First-principles data

With HSE06, we obtain for AgAl(100) (space group P4/mmm) (7.1 Å film) a work function of 3.86 eV.
With HSE06, we obtain for the (110) surface of HfRhCuZn (space group F-43m) (8.7 Å film) a work function of 4.37 eV.
With HSE06, we obtain for AsBa2GePt6(11-20) (space group R-3m) (6.7 Å film) a work function of 4.34 eV.
With HSE06, we obtain for La2O(110) (space group P4/mmm) (5.1 Å film) a work function of 2.31 eV.